DFT results

Formula, Theory, Co-Cl distance (reacting bond in the first reactant) [Å], Co-Cl Mayer bond order (reacting bond in the first reactant), Hirshfeld charge on the Co in the first reactant [e], H-N distance (reacting bond in the second reactant) [Å], H-N Mayer bond order (reacting bond in the second reactant)
CoCl2(g) + (CH3)2NNH2(g) → Co(CH3N(CH3)NH)Cl(g) + HCl(g), ωB97X-D3(BJ), 2.09, 1.13, 0.44, 1.01, 0.99